1. ordered Sn₀.₂₅Si₀.₇₅C [P3m1]: DFT-LDA volume per atom 11.4 Å^3/atom
2. SrAl₂B₂Se₇ [R32]: GGA-PBEsol (remark: doubtful) mh* (harmonic average over directions) 4.918 m0
3. HCoS₂ [Cmcm]: PET-OMat-S (machine-learned potential) softest optical mode frequency at q = 0 (negative if unstable) -821.8 1/cm
4. Sb₂STe₂ [Cm]: r2SCAN+D3(BJ) (remark: doubtful) me* 0.21 m0
5. ordered TiGa₀.₅Al₀.₅ [P4/mmm]: GGA-PBEsol theoretical VBM–CBM gap 0.00 eV
6. jadeite (NaAlSi₂O₆), -1.5% (001) biaxial strain: PET-OMat-S+D3(BJ) (machine-learned potential) E_strained − E_unstrained 3.886 meV/atom, avg. in-plane stress (+ = tension) -4.243 GPa
7. YNbNiZn [Pm]: GGA-PBE volume per atom 18.2 Å^3/atom
8. Mg3CdZn2O6 [Cm], -1% biaxial strain in the (001) plane: SevenNet-0 (machine-learned potential) E_strained − E_unstrained 1.269 meV/atom, avg. in-plane stress (+ = tension) -1.554 GPa
9. GaN₅O₁₄ [I4̄], +4.5% (001) biaxial strain: HSE06@PBE theoretical VBM–CBM gap 3.74 eV
10. LiMnO₂ [P2/c], pressure: 6 GPa: TPSS theoretical VBM–CBM gap 1.22 eV
11. CuAlC2O6 [R-3]: revPBE (remark: doubtful) mh* (harmonic average over directions) 5.601 m0
12. YAlO3 [R32]: GGA-PBE (remark: without LO-TO splitting) highest Γ-point phonon frequency 678 1/cm
13. ordered In₀.₅Ga₀.₅Se₀.₅Te₀.₅ [P6̄m2]: PET-MAD-S 1.6+D3(BJ) (machine-learned potential) softest optical mode frequency at q = 0 (negative if unstable) 17.97 1/cm
14. Hg2STe [P3m1], +0.5% biaxial strain in the (0001) plane: PET-OMat-S (machine-learned potential) volume per atom 32.1 Å^3/atom
15. BaAg₂S₂ [P3̄m1]: r2SCAN+D3(BJ) me* 0.20 m0
16. BaAl₂TiO₆ [P4/mmm]: GGA-PBE ΔEf -2.56 eV per atom